{"formula": "Na4Co3O8", "sg": "P4132, no. 213", "xc": "r2SCAN+U", "remark": "the magnetic order is undecided", "net magnetic moment μ [Bohr magnetons per atom]": 0.00}
{"formula": "Ce3Np2O10", "sg": "R-3m, no. 166", "xc": "r2SCAN meta-GGA", "remark": "the magnetic order is undecided", "net magnetic moment μ [Bohr magnetons per atom]": 0.40}
{"formula": "NiIrB", "sg": "Fdd2, no. 43", "xc": "r2SCAN meta-GGA", "remark": "the magnetic order is undecided", "net magnetic moment μ [Bohr magnetons per atom]": 0.12}
{"formula": "Na3Pt3Sb2", "sg": "R-3m, no. 166", "xc": "r2SCAN meta-GGA", "net magnetic moment μ [Bohr magnetons per atom]": 0.00}
{"formula": "NaVP2S6", "sg": "P2/c", "xc": "r2SCAN meta-GGA", "net magnetic moment μ [Bohr magnetons per atom]": 0.00}
{"formula": "Na2Mn2O5", "sg": "P-1, no. 2", "xc": "r2SCAN+U", "net magnetic moment μ [Bohr magnetons per atom]": 0.00}
{"formula": "W3Ir2B13", "sg": "P-6m2, no. 187", "xc": "r2SCAN meta-GGA", "net magnetic moment μ [Bohr magnetons per atom]": 0.00}
{"formula": "HBO2", "sg": "Cc, no. 9", "xc": "r2SCAN0", "net magnetic moment μ [Bohr magnetons per atom]": 0.00}
{"formula": "LiCrO2", "sg": "I41/amd, no. 141", "xc": "r2SCAN meta-GGA", "net magnetic moment μ [Bohr magnetons per atom]": 0.00}
{"formula": "Th2Mn2Ge2C", "sg": "C2/m, no. 12", "xc": "r2SCAN meta-GGA", "net magnetic moment μ [Bohr magnetons per atom]": 0.00}
{"formula": "RhPS", "sg": "P213, no. 198", "xc": "DFT (PBE)", "net magnetic moment μ [Bohr magnetons per atom]": 0.00}
{"formula": "BaMnGe", "sg": "P4/nmm, no. 129", "xc": "DFT (PBE)", "net magnetic moment μ [Bohr magnetons per atom]": 0.00}
{"formula": "TiCo2Pd", "sg": "P4/mmm, no. 123", "xc": "r2SCAN meta-GGA", "net magnetic moment μ [Bohr magnetons per atom]": 0.45}
{"formula": "WMoC2", "sg": "P-6m2, no. 187", "xc": "r2SCAN meta-GGA", "net magnetic moment μ [Bohr magnetons per atom]": 0.00}
{"formula": "Rb3NiO2(O2)2", "sg": "C2/c, no. 15", "xc": "r2SCAN+U", "net magnetic moment μ [Bohr magnetons per atom]": 0.30}
{"formula": "Na2CrN2", "sg": "I212121, no. 24", "xc": "r2SCAN+rVV10", "net magnetic moment μ [Bohr magnetons per atom]": 0.40}
{"formula": "V4WN5", "sg": "P-6m2", "xc": "DFT (PBE)", "net magnetic moment μ [Bohr magnetons per atom]": 0.00}
{"formula": "TiFe", "sg": "Cmmm, no. 65", "xc": "DFT (PBE)", "net magnetic moment μ [Bohr magnetons per atom]": 0.14}
{"formula": "Mo2Al3Si", "sg": "C2, no. 5", "xc": "DFT (PBE)", "net magnetic moment μ [Bohr magnetons per atom]": 0.00}
{"formula": "LiGeP", "sg": "R3m", "xc": "rev-vdW-DF2", "net magnetic moment μ [Bohr magnetons per atom]": 0.00}
{"formula": "K3O(N3)", "sg": "Cc, no. 9", "xc": "r2SCAN+rVV10", "net magnetic moment μ [Bohr magnetons per atom]": 0.00}
{"formula": "Li3UN3", "sg": "Pm-3m, no. 221", "xc": "DFT (PBE)", "net magnetic moment μ [Bohr magnetons per atom]": 0.00}
{"formula": "BaCdSn", "sg": "P63/mmc, no. 194", "xc": "r2SCAN meta-GGA", "net magnetic moment μ [Bohr magnetons per atom]": 0.00}
{"formula": "Heusler Cu2HfAl", "xc": "r2SCAN meta-GGA", "net magnetic moment μ [Bohr magnetons per atom]": 0.00}